DFT results

When a shorted parallel-plate capacitor made of (0001)-oriented WZ ZnO and (111)-oriented, nitrogen-terminated VN electrodes (8 cation planes thick, rock-salt VN strained to fit the film, abrupt single-domain model, at the interface that the polarization points away from) is calculated with r2SCAN+rVV10 (remark: not checked against measurements; an electrode reconstructed), the 2D density of O(film)···V(electrode) close contacts is 3.7 per nm², the shortest O(film)–V(electrode) distance is 1.76 Å, the average length of interfacial contacts between O atoms of the film and V atoms of the electrode is 1.76 Å, the 2D density of Zn(film)···V(electrode) close contacts is 11.1 per nm², the shortest Zn(film)–V(electrode) distance is 3.18 Å and the average length of interfacial contacts between Zn atoms of the film and V atoms of the electrode is 3.20 Å.